{"compound": "CHCC(C)CHCHC adsorbed on Ir(211)", "method": "optB88-vdW//rev-vdW-DF2", "remark": "the same calculation in rev-vdW-DF2 missed its lab check", "formation energy (against CH4(g) and H2(g)) [eV]": 7.29}
{"compound": "AlF2 adsorbed on Mo(321)", "method": "optB88-vdW//rev-vdW-DF2", "remark": "the same calculation in rev-vdW-DF2 missed its lab check", "formation energy (against Al(s), HF(g) and H2(g)) [eV]": -4.85}
{"compound": "interstitial O2 molecule in amorphous In-Ga-Zn oxide (In:Ga:Zn = 3:1:2)", "system": "at a site beside a void where it rests at charge 0 as a triplet O2 molecule, with O bonded to Zn at 2.45 Å, and O bonded to no metal, Fermi level at the conduction band minimum, against O2 gas", "method": "HISS", "remark": "a learned potential made the glass; not checked against measurements, and a related check on crystals missed; without dispersion; one site in one model", "formation energy (charge 0) [eV]": 1.13, "formation energy (charge -2) [eV]": -0.45}
{"compound": "O vacancy near an interface of the Hf0.5Zr0.5O2/SiO2/Si(001) stack", "system": "0.1 Å into the amorphous SiO2 from interface 1, the upper (001) face of Si against SiO2, at a site bonded to 2 Si, Fermi level at the VBM of Si, against O2 molecules", "method": "DFT-r2SCAN", "remark": "one site in one model; not checked against measurements", "formation energy (charge 0) [eV]": 4.63}
{"compound": "Ru(cyclo[C(CH(CH2)(CH3))CHCHC(CH3)CHCH]) adsorbed on Ru(10-15)", "method": "RPBE//rev-vdW-DF2", "remark": "the same calculation in rev-vdW-DF2 missed its lab check", "formation energy (against Ru(s), CH4(g) and H2(g)) [eV]": 9.79}
{"compound": "O_i defect in amorphous In-Ga-Zn oxide, cation ratio In:Ga:Zn = 5:1:6", "system": "at a site where it rests at charge 0 as a peroxide ion, with O bonded to In at 2.24 Å, In at 2.31 Å, Zn at 2.42 Å, and O bonded to In at 2.20 Å, In at 2.31 Å, In at 2.35 Å, Fermi level at the conduction band minimum, against ½O2", "method": "HISS", "remark": "a learned potential made the glass; not checked against measurements, and a related check on crystals missed; a single hole may be bound too weakly; one site in one model", "formation energy (charge -1) [eV]": -0.18}
{"compound": "CH3CH(CH3)NC(CH3)(O)NCH(CH3)CH3/Cu(111) adsorption system", "method": "rev-vdW-DF2", "remark": "this method missed its lab check", "formation energy (against CH4(g), NH3(g), H2O(g) and H2(g)) [eV]": 8.03}
{"compound": "amorphous indium gallium oxide (1:5 In:Ga) with one O replaced by F", "system": "at an O site originally bonded to Ga at 1.85 Å, Ga at 1.90 Å, Ga at 1.91 Å, Fermi level at the conduction band minimum, against ½F2 and ½O2", "method": "DD-PBE0", "remark": "a learned potential made the glass; not checked against measurements; one site in one model", "formation energy (charge +1) [eV]": 1.21, "formation energy (charge -1) [eV]": 0.26}
{"compound": "SiF2I adsorption on Si-terminated MnP-type RhSi(011), axes ordered b < a < c", "method": "r2SCAN+rVV10//rev-vdW-DF2", "remark": "the same calculation in rev-vdW-DF2 missed its lab check; some starts fell apart, so it may be short-lived", "formation energy (against HF(g), SiH4(g), HI(g) and H2(g)) [eV]": -4.86}
{"compound": "Rh(cyclo-CCHCHCHCH)(CH2CHCHCH2) adsorbed on the Rh(211) surface", "method": "RPBE//rev-vdW-DF2", "remark": "the same calculation in rev-vdW-DF2 missed its lab check", "formation energy (against Rh(s), CH4(g) and H2(g)) [eV]": 9.93}
{"compound": "nitrogen adatom at the silicon-terminated (112) face of tetragonal WSi2", "method": "RPBE//rev-vdW-DF2", "remark": "the same calculation in rev-vdW-DF2 missed its lab check", "formation energy (against NH3(g) and H2(g)) [eV]": 0.26}
{"compound": "Al(CH3)2ClI/θ-CuAl2(001) (Al-terminated)", "method": "rev-vdW-DF2", "remark": "this method missed its lab check", "formation energy (against Al(s), CH4(g), HCl(g), HI(g) and H2(g)) [eV]": -2.77}